| formula | space group | system | functional | remark | ΔE_sub [eV] |
|---|---|---|---|---|---|
| HfW3N2 | P4mm | C substituting for N (next to 4 Hf and 2 W), 1 in 8 | AM05 | doubtful: it includes the strain energy of another functional's geometry | 1.87 |
| Zr2Pd9Zn | P4/mmm | Ag substituting for Pd (site 4 of 4), 1 in 36 | HSE06 hybrid DFT | doubtful: it includes the strain energy of another functional's geometry | 0.59 |
| Sr₂ZnSi₂O₇ (strontium zinc silicate) | P4̄2₁m | point defect Mg_Zn, 1 out of 4 | vdW-DF3-opt2 | doubtful: it includes the strain energy of another functional's geometry | -2.86 |
| Zr3Ru4Ga | R-3m | Sn substituting for Ga, 1 in 4 | MACE-MPA-0 (machine-learned potential) | - | 0.20 |
| ScNi2Sb | Fm-3m | Si substituting for Sb, 1 in 8 | revTPSS | doubtful: it includes the strain energy of another functional's geometry | -0.35 |
| InGaSTe | Pm | point defect Cl_Te (4-fold site), 1 out of 8 | SCAN+rVV10 | doubtful: it includes the strain energy of another functional's geometry | -0.34 |
| Sr₂Pd₄CuSn₃ | P4̄m2 | point defect Pt_Pd (site 1 of 3), 1 out of 16 | r2SCAN+D3(BJ)-ATM | - | -0.22 |
| NbB₂ (niobium diboride) | P3̄m1 | substitutional vanadium on the Nb site, 1 out of 18 | r2SCAN meta-GGA | - | 0.23 |
| wurtzstannite Cu₂HgGeS₄ | - | point defect In_Ge, 1 out of 4 | DFT-LDA | doubtful: it includes the strain energy of another functional's geometry | -0.07 |
| Sr₂Pt₃Sn | R3̄m | point defect Na_Sr, 1 out of 8 | vdW-DF2 | doubtful: it includes the strain energy of another functional's geometry | 0.79 |
| AlAs | P42/mnm | Sn substituting for As, 1 in 16 | vdW-DF2 | doubtful: it includes the strain energy of another functional's geometry | 2.25 |
| CaAgZn₄ | F4̄3m | point defect Sr_Ca, 1 out of 4 | WC | doubtful: it includes the strain energy of another functional's geometry | 0.56 |
| Fe₂CoAl | F4̄3m | point defect Si_Al, 1 out of 8 | SevenNet-l3i5 (machine-learned potential) | - | -0.43 |
| Cu₂CdGeSe₂Te₂ | Fmm2 | point defect Bi_Te, 1 out of 8 | DFT (PBEsol) | - | 1.15 |
| SrZn₅ | P6/mmm | point defect K_Sr, 1 out of 6 | DFT (PBEsol) | - | 1.66 |
| SnSi₃ | P4̄m2 | point defect As_Sn (site 2 of 2), 1 out of 6 | DFT (PBEsol) | - | 0.07 |
| ScO₂ (scandium dioxide) | C2/m | point defect Zr_Sc, 1 out of 8 | WC | doubtful: it includes the strain energy of another functional's geometry | 0.77 |
| Cr₃C₂ (chrome carbide) | Cmcm | point defect Sn_Cr (site 1 of 2), 1 out of 18 | DFT-LDA | doubtful: it includes the strain energy of another functional's geometry | 5.20 |
| Y₈GeAs₄S₃ | R3̄m | point defect Sb_As (site 2 of 2), 1 out of 8 | DFT-LDA | doubtful: it includes the strain energy of another functional's geometry | 1.24 |
| Ba₂CuTeO₆ | I4/mmm | point defect Nb_Te, 1 out of 4 | r2SCAN+D3(BJ) | - | -5.09 |
| Mo₂C (dimolybdenum carbide) | P3̄1m | point defect Hf_Mo, 1 out of 18 | PET-MAD-S 1.6 (machine-learned potential) | - | -1.29 |
| defect chalcopyrite zinc gallium selenide | - | point defect In_Zn, 1 out of 5 | r2SCAN meta-GGA | - | 1.55 |
| BaMgB₂O₅ | C2 | point defect Rb_Ba, 1 out of 6 | PBEsol+D3(BJ) | doubtful: it includes the strain energy of another functional's geometry | 5.02 |
| InGa₅Al₂N₈ | C222 | point defect P_N (next to 1 Al, 2 Ga and 1 In), 1 out of 16 | DFT-LDA | doubtful: it includes the strain energy of another functional's geometry | 3.25 |